Computed values

silver dicyanamide (001) surface in Pnma, no. 62, top layer N, then CN and AgC
functional: r2SCAN+rVV10
change in distance of the outermost N atoms from the slab midplane on relaxation: -0.02 Å

BaCuP2O7 (001) surface in P-1, no. 2, top layer BaO, then PO2
functional: r²SCAN
change in distance of the outermost O atoms from the slab midplane on relaxation: 0.12 Å
change in distance of the outermost Ba atoms from the slab midplane on relaxation: -0.47 Å

zinc ultraphosphate (010) surface in P-1, no. 2, top layer O, then O, 2 O, P, PO, P and O
functional: r²SCAN
change in distance of the outermost O atoms from the slab midplane on relaxation: -0.05 Å

LiBa3N (11-20) surface in P6_3/mmc, no. 194, top layer Ba, then LiBaN
functional: r2SCAN+rVV10
change in distance of the outermost Ba atoms from the slab midplane on relaxation: 0.05 Å

Pr6N3S4Br in Pnma, (102) surface, ending in S over 2 Pr
functional: r²SCAN
change in distance of the outermost S atoms from the slab midplane on relaxation: 0.07 Å

PdGeF6 in R-3, (01-12) surface, ending in F over 2 F
functional: r²SCAN
change in distance of the outermost F atoms from the slab midplane on relaxation: -0.04 Å

Ti5Si2C3 in R-3m, (01-12) surface, ending in Si over Ti, Ti, C and TiC
functional: r²SCAN
change in distance of the outermost Si atoms from the slab midplane on relaxation: -0.29 Å

K2NaMnO4 (001) surface in Fddd, no. 70, top layer K, then Na
functional: r2SCAN+U
change in distance of the outermost K atoms from the slab midplane on relaxation: -0.32 Å

PbFCl-type barium fluorochloride (100) surface, top layer BaClF, then BaClF
functional: r²SCAN
change in distance of the outermost Ba atoms from the slab midplane on relaxation: -0.20 Å
change in distance of the outermost Cl atoms from the slab midplane on relaxation: -0.02 Å
change in distance of the outermost F atoms from the slab midplane on relaxation: 0.01 Å

Sr8PtSi2O14 (20-1) surface in C2, no. 5, top layer O, then SiO
functional: r²SCAN
change in distance of the outermost O atoms from the slab midplane on relaxation: -0.40 Å

Sr2Pd (100) surface in Pnma, no. 62, top layer Sr, then Sr and Pd
functional: r²SCAN
change in distance of the outermost Sr atoms from the slab midplane on relaxation: 0.05 Å

Pt3Si (100) surface in Pnma, no. 62, top layer 2 Pt, then Si, 2 Pt and Si
functional: r²SCAN
change in distance of the outermost Pt atoms from the slab midplane on relaxation: -0.24 Å

Ba8SrMg2 (40-3) surface in C2/m, no. 12, top layer Ba2Mg, then 2 Ba
functional: r²SCAN
change in distance of the outermost Mg atoms from the slab midplane on relaxation: -0.44 Å

Ni3PdSi4 (120) surface in Pmm2, no. 25, top layer Ni3PdSi4, then Ni3PdSi4
functional: r²SCAN
change in distance of the outermost Ni atoms from the slab midplane on relaxation: -0.08 Å
change in distance of the outermost Pd atoms from the slab midplane on relaxation: 0.02 Å

La3CuSiS7 (10-10) surface in P6_3, no. 173, top layer S, then S and La
functional: r²SCAN
change in distance of the outermost S atoms from the slab midplane on relaxation: -0.05 Å

TlPrTe2 in R-3m, (10-110) surface, ending in Te over TlPr
functional: r2SCAN+rVV10
change in distance of the outermost Te atoms from the slab midplane on relaxation: -0.05 Å

MoNi4 in I4/m, (110) surface, ending in Ni over Ni and Mo
functional: r²SCAN
change in distance of the outermost Ni atoms from the slab midplane on relaxation: -0.12 Å

tetragonal Rh2MnSb (001) surface, top layer a half-occupied layer of MnSb, then 2 Rh
functional: r²SCAN
change in distance of the outermost Mn atoms from the slab midplane on relaxation: -0.31 Å
change in distance of the outermost Sb atoms from the slab midplane on relaxation: -0.26 Å

YAu3 (001) surface in Pmmn, no. 59, top layer 2 Au, then YAu
functional: r²SCAN
change in distance of the outermost Au atoms from the slab midplane on relaxation: -0.06 Å

Sr2TiMoO6 (100) surface in C2/m, no. 12, top layer 2 O, then Sr2TiMoO2
functional: r2SCAN+U
change in distance of the outermost O atoms from the slab midplane on relaxation: -0.20 Å

chromium arsenide (10-11) surface in P6_3/mmc, no. 194, top layer a half-occupied layer of Cr, then As
functional: r²SCAN
change in distance of the outermost Cr atoms from the slab midplane on relaxation: -0.36 Å

palladium silicide (100) surface in Pnma, no. 62, top layer Pd, then Pd and 2 Si
functional: r²SCAN
change in distance of the outermost Pd atoms from the slab midplane on relaxation: -0.42 Å

ordered BeSe0.5S0.5 (102) surface in I-42d, no. 122, top layer Be2SeS, then Be2SeS
functional: r²SCAN
change in distance of the outermost Be atoms from the slab midplane on relaxation: -0.40 Å
change in distance of the outermost Se atoms from the slab midplane on relaxation: 0.16 Å
change in distance of the outermost S atoms from the slab midplane on relaxation: 0.04 Å

MgGa4O7 (40-1) surface in C2/c, no. 15, top layer MgGa4O7, then MgGa4O7
functional: r²SCAN
change in distance of the outermost Mg atoms from the slab midplane on relaxation: -0.28 Å